Calculated properties

According to DFT-r2SCAN, tetragonal YNiCuSn2 (space group I-4m2) has a Cu-site V_zz of 0.20 ×10²¹ V/m², a Cu quadrupolar asymmetry parameter η_Q of 0.00, a magnitude of the Cu quadrupole coupling constant of 1.04 MHz, a highest-frequency Cu NQR line of 0.519 MHz, a Sn-site V_zz of 10.7 ×10²¹ V/m² and a Sn quadrupolar asymmetry parameter η_Q of 0.42.

At the r²SCAN+rVV10 level, monoclinic Ba2Sr3CaTe6 (space group C2/m) shows a Ba-site V_zz of 0.59 ×10²¹ V/m², a Ba quadrupolar asymmetry parameter η_Q of 0.95, a magnitude of the Ba quadrupole coupling constant of 3.37 MHz, a highest-frequency Ba NQR line of 1.93 MHz, a Ca-site V_zz of 0.196 ×10²¹ V/m² and a Ca quadrupolar asymmetry parameter η_Q of 0.47.

At the DFT-r2SCAN level, LaAuSi (space group P-6m2) shows a La-site V_zz of -4.63 ×10²¹ V/m², a La quadrupolar asymmetry parameter η_Q of 0.00, a magnitude of the La quadrupole coupling constant of 23.1 MHz, a highest-frequency La NQR line of 4.94 MHz, a Si-site V_zz of -1.51 ×10²¹ V/m² and a Si quadrupolar asymmetry parameter η_Q of 0.00.

At the r²SCAN+rVV10 level, tetragonal Ba7ZnBi2O2 (space group I4/mmm) shows a Zn-site V_zz of 1.94 ×10²¹ V/m², a Zn quadrupolar asymmetry parameter η_Q of 0.00, a magnitude of the Zn quadrupole coupling constant of 5.72 MHz, a highest-frequency Zn NQR line of 1.71 MHz, a Bi-site V_zz of -11.3 ×10²¹ V/m² and a Bi quadrupolar asymmetry parameter η_Q of 0.00.

At the DFT-r2SCAN level, rhombohedral AgBiSe2 (space group R-3m) shows an Ag-site V_zz of 0.74 ×10²¹ V/m², an Ag quadrupolar asymmetry parameter η_Q of 0.00, a Bi-site V_zz of 0.97 ×10²¹ V/m², a Bi quadrupolar asymmetry parameter η_Q of 0.00, a magnitude of the Bi quadrupole coupling constant of 9.86 MHz and a highest-frequency Bi NQR line of 1.64 MHz.

According to r²SCAN+rVV10, monoclinic C6H4CdNO5P (space group P21/c) has a N-site V_zz of -7.75 ×10²¹ V/m², a N quadrupolar asymmetry parameter η_Q of 0.25, a magnitude of the N quadrupole coupling constant of 3.83 MHz, a highest-frequency N NQR line of 3.12 MHz, a Cd-site V_zz of -5.91 ×10²¹ V/m² and a Cd quadrupolar asymmetry parameter η_Q of 0.44.

At the DFT-r2SCAN level, tetragonal PaPt6In (space group P4/mmm) shows an In-site V_zz of 1.10 ×10²¹ V/m², an In quadrupolar asymmetry parameter η_Q of 0.00, a magnitude of the In quadrupole coupling constant of 20.5 MHz and a highest-frequency In NQR line of 3.41 MHz.

According to DFT-r2SCAN, Sr2Pd3AgAs4 (space group P-4m2) has a Sr-site V_zz of 0.84 ×10²¹ V/m², a Sr quadrupolar asymmetry parameter η_Q of 0.93, a magnitude of the Sr quadrupole coupling constant of 6.20 MHz, a highest-frequency Sr NQR line of 0.957 MHz, an Ag-site V_zz of 0.80 ×10²¹ V/m² and an Ag quadrupolar asymmetry parameter η_Q of 0.00.

According to DFT-r2SCAN, LaZn2 (space group P6/mmm) has a La-site V_zz of 1.87 ×10²¹ V/m², a La quadrupolar asymmetry parameter η_Q of 0.00, a magnitude of the La quadrupole coupling constant of 9.30 MHz, a highest-frequency La NQR line of 1.99 MHz, a Zn-site V_zz of 7.90 ×10²¹ V/m² and a Zn quadrupolar asymmetry parameter η_Q of 0.00.

At the r²SCAN+rVV10 level, C24H10Br2F8N4 (space group P-1) shows a Br-site V_zz of 88.1 ×10²¹ V/m², a Br quadrupolar asymmetry parameter η_Q of 0.13, a magnitude of the Br quadrupole coupling constant of 657 MHz and a highest-frequency Br NQR line of 330 MHz.

At the DFT-r2SCAN level, MnCo5 (space group Cmmm) shows a Mn-site V_zz of -0.91 ×10²¹ V/m², a Mn quadrupolar asymmetry parameter η_Q of 0.51, a magnitude of the Mn quadrupole coupling constant of 7.23 MHz and a highest-frequency Mn NQR line of 2.07 MHz.

At the DFT-r2SCAN level, MgRuZn2 (space group P4/mmm) shows a Mg-site V_zz of 1.77 ×10²¹ V/m², a Mg quadrupolar asymmetry parameter η_Q of 0.00, a magnitude of the Mg quadrupole coupling constant of 8.54 MHz, a highest-frequency Mg NQR line of 2.56 MHz, a Ru-site V_zz of 3.52 ×10²¹ V/m² and a Ru quadrupolar asymmetry parameter η_Q of 0.00.